r²SCAN+U gives O26ReSr6Ti9 (space group P-3m1, trigonal) a largest atomic moment of 1.14 μB, a magnetisation of 0.00 T, a size of the spin polarisation at Fermi level of 0.00 % and a lead of parallel spins over the best other order of -131 meV per magnetic atom.